{"compound": "carbon in place of oxygen plus added hydrogen close to where amorphous Al2O3 meets the (001) surface of bixbyite-phase In2O3", "system": "at a depth of 0.4 Å in amorphous Al2O3 from interface 1", "method": "TASK", "remark": "one site in one model; the passivant doesn't stay bonded at the defect; includes a wider rearrangement of the stack; an unsure charge correction; the same calculation in HSE06 missed its lab check", "(+5/-1) charge-transition level measured from the valence-band top of bixbyite In2O3 [eV]": 1.84}